Simulation summary

Calculations on WSnS3Se (space group Pm) with r2SCAN+rVV10 yield a near-Fermi-level density of states (DOS, window half-width ≈ 0.2 eV) of 0.228 states/eV per atom.
Calculations on TaCuSi (space group P63/mmc) with PBEsol yield a calculated band gap of 0.00 eV.
Calculations on In3Te2 (space group R-3m) (3 GPa) with r2SCAN yield a unit-cell edge length a of 4.272 Å, a c of 27.33 Å, a density of 6.914 g cm⁻³, a mean nearest-neighbour (NN) spacing of 3.035 Å, a shortest In–neighbor distance in the first coordination shell of 3.017 Å and a d_max from In to its first coordination shell of 3.106 Å.
With HISS, we obtain for Sc5FePd4 (space group P4/mmm) a V/N of 17.4 A^3/atom.
With r2SCAN+rVV10, we obtain for SnPb7Se4Te4 (space group Pm) a shortest Sn–neighbor distance in the first coordination shell of 2.959 Å and a d_max from Sn to its first coordination shell of 3.272 Å.
With PBEsol, we obtain for ZrFe2Sn (space group Fm-3m) (using the ZrRu2Sn cell parameters) a magnetic moment of 0.70 μ_B/atom.
With HSE06, we obtain for TiRu5Al4 (space group P4/mmm) a calculated band gap of 0.00 eV.
Calculations on SnSi5 (space group C222) with GFN1-xTB (tight binding) yield an incompressibility of 80 GPa.
With r2SCAN, we obtain for K2HgSiSe4 (space group I-42m) (using the K2HgGeSe4 cell parameters) a Debye temperature derived from elastic moduli of 174.9 K.
With PBEsol, we obtain for PbGeP2 (space group I-42d) a V/N of 22.9 A^3/atom.
Calculations on PbSi7C3Ge5 (space group R3m) (4 GPa) with PET-MAD-S 1.6 (machine-learned potential) yield a V/N of 17.4 A^3/atom.
With SevenNet-0 (machine-learned potential), we obtain for In5BN5As (space group Cm) (remark: doubtful: the cells may differ in a second way, such as a distortion that only some of them made, so their differences needn't come from the stated change) an E_form of 0.01 eV/atom.
Calculations on ScHf2NbC4 (space group P2/m) with r2SCAN yield an E_form of -0.98 eV/atom.
With PBEsol, we obtain for MgCu2F6 (space group P-31m) an E_form of -2.06 eV/atom.
Calculations on Sc3InGaN5 (space group Imm2) ((001) plane strained biaxially by -1.5%) with PBEsol yield a V/N of 10.9 A^3/atom.
With PBEsol, we obtain for Na2TiN2 (space group P-3m1) a near-Fermi-level density of states (DOS, window half-width ≈ 0.2 eV) of 0.249 states/eV per atom.